{"compound": "a-InGaZnO (In:Ga:Zn = 10:1:1)", "system": "In atom (bonded to 5 O; to 6 O without the defect; 3.21 Å from the defect) at interstitial H (charge -1; as H on metal; nearest metals In at 1.8 Å, In at 2.8 Å, Zn at 2.9 Å, Ga at 3.2 Å and In at 3.2 Å)", "method": "HSE06 on r2SCAN geometries", "remark": "such values missed their lab check, which had only other elements; a learned potential made the glass; usually not the lowest form at this charge; includes a lasting rearrangement of the glass", "C_Q (e²qQ/h) of ¹¹⁵In [MHz]": 243}
{"compound": "amorphous In2O3", "system": "In atom (bonded to 6 O; 2.52 Å from the defect) at an O vacancy holding one H (charge +1; as H on metal; the missing O was bonded to 4 In; nearest metals In at 2.3 Å, In at 2.4 Å, In at 2.5 Å, In at 2.5 Å and In at 3.0 Å)", "method": "HSE06 on r2SCAN geometries", "remark": "such values missed their lab check, which had only other elements; a learned potential made the glass", "C_Q (e²qQ/h) of ¹¹⁵In [MHz]": 184}
{"compound": "a-InGaZnO (In:Ga:Zn = 4:1:1)", "system": "In atom (bonded to 6 O; to 5 O without the defect; 2.72 Å from the defect) at interstitial H (charge -1; as a hydroxyl; nearest metals Zn at 2.4 Å, In at 2.6 Å, In at 2.7 Å, In at 3.0 Å and In at 3.3 Å)", "method": "LAK on r2SCAN geometries", "remark": "such values missed their lab check, which had only other elements; a learned potential made the glass; metals trap two of the electrons, and in HSE06 such forms are almost never as stable as charge +1; includes a lasting rearrangement of the glass", "C_Q (e²qQ/h) of ¹¹⁵In [MHz]": -113}
{"compound": "amorphous oxide of In and Ga in the atomic ratio 1:1", "system": "In atom (neighbours O at 2.05, 2.14, 2.20 and 2.42 Å; H at 1.74 Å; nearest metal Ga at 3.24 Å; 1.74 Å from the defect) at an O vacancy with one H 2.1 Å away (charge -1; as H on metal; the missing O was bonded to 2 In and 1 Ga; the metals nearest to the vacant site are Ga at 1.6 Å, In at 2.0 Å, In at 2.2 Å, In at 3.7 Å and Ga at 3.7 Å)", "method": "LAK on r2SCAN geometries", "remark": "such values missed their lab check, which had only other elements; a learned potential made the glass; it may ionize in a larger cell; metals trap two of the electrons, and in HSE06 such forms are almost never as stable as charge +1", "C_Q (e²qQ/h) of ¹¹⁵In [MHz]": -428, "quadrupole asymmetry parameter η": 0.28}
{"compound": "a-InGaZnO (In:Ga:Zn = 3:2:1)", "system": "In atom (bonded to 5 O; 3.74 Å from the defect) at an O vacancy (charge 0; the missing O was bonded to 3 In and 1 Ga; nearest metals In at 1.9 Å, In at 2.1 Å, In at 2.4 Å, Ga at 2.4 Å and Ga at 3.7 Å)", "method": "HSE06 on r2SCAN geometries", "remark": "such values missed their lab check, which had only other elements; a learned potential made the glass; it may ionize in a larger cell; the sign means little, as η is near 1", "C_Q (e²qQ/h) of ¹¹⁵In [MHz]": -191}
{"compound": "amorphous oxide of In and Ga in the atomic ratio 2:1", "system": "In atom (bonded to 5 O; 2.64 Å from the defect) at interstitial H (charge +1; as a hydroxyl; nearest metals In at 2.5 Å, In at 2.6 Å, In at 2.7 Å, In at 2.7 Å and Ga at 3.2 Å)", "method": "LAK on r2SCAN geometries", "remark": "such values missed their lab check, which had only other elements; a learned potential made the glass", "C_Q (e²qQ/h) of ¹¹⁵In [MHz]": 124}
{"compound": "amorphous In-Ga oxide (In:Ga = 1:2)", "system": "In atom (bonded to 5 O at 2.10 to 2.26 Å), defect-free, quenched sample 8", "method": "LAK on r2SCAN geometries", "remark": "such values missed their lab check, which had only other elements; a learned potential made the glass", "C_Q (e²qQ/h) of ¹¹⁵In [MHz]": 149}
{"compound": "amorphous oxide of In and Zn in the atomic ratio 5:1", "system": "In atom (bonded to 5 O at 2.08 to 2.20 Å), no defects, quench #6", "method": "r2SCAN with semicore states", "remark": "such values missed their lab check, which had only other elements; a learned potential made the glass", "C_Q (e²qQ/h) of ¹¹⁵In [MHz]": 245}
{"compound": "amorphous oxide of In and Zn in the atomic ratio 2:1", "system": "In atom (bonded to 6 O; 3.79 Å from the defect) at an O vacancy (charge 0; the missing O was bonded to 3 In; nearest metals In at 1.7 Å, In at 2.1 Å, In at 3.4 Å, In at 3.6 Å and In at 3.8 Å)", "method": "LAK on r2SCAN geometries", "remark": "such values missed their lab check, which had only other elements; a learned potential made the glass; it may ionize in a larger cell; the sign means little, as η is near 1", "C_Q (e²qQ/h) of ¹¹⁵In [MHz]": -120}
{"compound": "a-InGaZnO (In:Ga:Zn = 1:4:1)", "system": "In atom (neighbours O at 2.09, 2.15, 2.16 and 2.25 Å; H at 1.83 Å; nearest metal Ga at 3.21 Å; 1.83 Å from the defect) at interstitial H (charge -1; as H on metal; nearest metals In at 1.8 Å, In at 3.0 Å, Ga at 3.1 Å, Ga at 3.2 Å and Ga at 3.2 Å)", "method": "HSE06 on r2SCAN geometries", "remark": "such values missed their lab check, which had only other elements; a learned potential made the glass; usually not the lowest form at this charge; includes a lasting rearrangement of the glass", "C_Q (e²qQ/h) of ¹¹⁵In [MHz]": 147, "quadrupole asymmetry parameter η": 0.62}
{"compound": "a-InGaZnO (In:Ga:Zn = 2:1:2)", "system": "In atom (bonded to 6 O; 3.58 Å from the defect) at interstitial H (charge -1; as a hydroxyl; nearest metals In at 2.6 Å, In at 2.6 Å, Zn at 2.8 Å, In at 2.9 Å and Zn at 3.1 Å)", "method": "HSE06 on r2SCAN geometries", "remark": "such values missed their lab check, which had only other elements; a learned potential made the glass; it may ionize in a larger cell; metals trap two of the electrons, and in HSE06 such forms are almost never as stable as charge +1", "C_Q (e²qQ/h) of ¹¹⁵In [MHz]": 138}
{"compound": "amorphous In-Ga oxide (In:Ga = 3:1)", "system": "In atom (bonded to 6 O at 2.08 to 2.25 Å), defect-free, quenched sample 7", "method": "LAK on r2SCAN geometries", "remark": "such values missed their lab check, which had only other elements; a learned potential made the glass", "C_Q (e²qQ/h) of ¹¹⁵In [MHz]": 141}
{"compound": "a-InGaZnO (In:Ga:Zn = 2:3:1)", "system": "In atom (bonded to 5 O at 2.08 to 2.20 Å), no defects, quench #4", "method": "r2SCAN with semicore states", "remark": "such values missed their lab check, which had only other elements; a learned potential made the glass", "C_Q (e²qQ/h) of ¹¹⁵In [MHz]": -208}
{"compound": "a-InGaZnO (In:Ga:Zn = 2:1:3)", "system": "In atom (bonded to 5 O; to 6 O without the defect; 2.49 Å from the defect) at an O vacancy with one H 3.7 Å away (charge +1; as H on metal; the missing O was bonded to 3 In and 2 Zn; the metals nearest to the vacant site are Zn at 2.2 Å, In at 2.2 Å, In at 2.3 Å, In at 2.5 Å and Zn at 2.5 Å)", "method": "r2SCAN", "remark": "such values missed their lab check, which had only other elements; a learned potential made the glass", "C_Q (e²qQ/h) of ¹¹⁵In [MHz]": -221, "quadrupole asymmetry parameter η": 0.55}
{"compound": "a-InGaZnO (In:Ga:Zn = 1:2:1)", "system": "In atom (bonded to 5 O; 3.03 Å from the defect) at an O vacancy holding two H (charge +2; as one H on metal and a hydroxyl; the missing O was bonded to 2 In, 1 Ga and 1 Zn; nearest metals Zn at 2.0 Å, In at 2.2 Å, In at 2.3 Å, Ga at 2.5 Å and In at 3.4 Å)", "method": "r2SCAN", "remark": "such values missed their lab check, which had only other elements; a learned potential made the glass", "C_Q (e²qQ/h) of ¹¹⁵In [MHz]": -238, "quadrupole asymmetry parameter η": 0.54}
{"compound": "melt-quenched amorphous InGaZnO4 (quench rate 270 K/ps)", "system": "In atom (bonded to 5 O; 2.60 Å from the defect) at interstitial H (charge +1; as a hydroxyl; nearest metals Zn at 2.6 Å, In at 2.6 Å, In at 2.7 Å, Zn at 2.9 Å and Ga at 3.2 Å)", "method": "r2SCAN", "remark": "such values missed their lab check, which had only other elements; a learned potential made the glass; includes a lasting rearrangement of the glass; the sign means little, as η is near 1", "C_Q (e²qQ/h) of ¹¹⁵In [MHz]": 110, "quadrupole asymmetry parameter η": 0.97}